DFT results

Compound & System & Functional & Remark & Result \\
\hline
Zn-doped, O-deficient tetragonal ZrO$_{2}$ (P42/nmc) with Zn on 3.12% of cation sites and compensating vacancies on 1.56% of O sites & Zr$_{31}$ZnO$_{63}$ SQS supercell, one configuration, matched to the polar phase's (001) plane at -2% biaxial strain, own lowest-energy orientation & HSE06 on r²SCAN+rVV10 geometries & not checked against measurements & theoretical band gap (counting any defect levels) 5.49 eV \\
hexagonal layered AlN with the atomic layers fixed flat & 0% biaxial strain relative to the wurtzite phase's (0001) plane & PBEsol & the same calculation in HSE06 missed its lab check & theoretical band gap 3.59 eV \\
(Al, Mo) co-doped anatase TiO$_{2}$ (2 Al_Ti + 1 Mo_Ti in 16 f.u.) & minimum-energy configuration among those examined, no residual stress, sp. gr. P$\bar{4}$m2 & HSE06 on r²SCAN+rVV10 geometries & not checked against measurements & theoretical band gap 3.61 eV \\
layered hexagonal (held flat) Al0.67Sc0.33N with Ga on 16.7% of the cation sites & clamped to the wurtzite phase's (0001) plane at +3% biaxial strain, one quasi-random Al24Sc16Ga8N48 cell & HSE06 on r²SCAN+rVV10 geometries & this method missed its lab check & theoretical band gap (counting any defect levels) 2.75 eV \\
Gd-doped, O-deficient tetragonal ZrO$_{2}$ (P42/nmc) with Gd on 12.5% of cation sites and compensating vacancies on 3.12% of O sites & Zr$_{28}$Gd$_{4}$O$_{62}$ SQS supercell, one configuration, matched to the polar phase's (111) plane at +2% biaxial strain, own lowest-energy orientation & HSE06 on r²SCAN+rVV10 geometries & not checked against measurements; the tetragonal cell is distorted, and is tetragonal only on average; 4f levels left out & theoretical band gap (counting any defect levels) 5.48 eV \\
polar orthorhombic (Pca21) ZrO2 with Mg on 3.12% of the cation sites and compensating vacancies on 1.56% of the O sites & (001) film at -3% biaxial strain, one quasi-random Zr31MgO63 cell, uniform polarization reversal with oxygen crossing the cation planes, through Pbcm & HSE06 on r²SCAN+rVV10 geometries & - & theoretical band gap (at the transition state) 5.20 eV \\
polar orthorhombic (Pca21) HfO2 with Mg on 3.12% of the cation sites and compensating vacancies on 1.56% of the O sites & (001) film at -1% biaxial strain, one quasi-random Hf31MgO63 cell & r²SCAN & not checked against measurements & theoretical band gap (counting any defect levels) 4.29 eV \\
cation-codoped polar orthorhombic Hf$_{0.5}$Zr$_{0.5}$O$_{2}$ containing In (3.12% of cation sites) and Ta (3.12% of cation sites) & 0 GPa, Hf$_{15}$Zr$_{15}$InTaO$_{64}$ quasirandom supercell, single configuration & HSE06 & not checked against measurements & theoretical band gap (counting any defect levels) 5.39 eV \\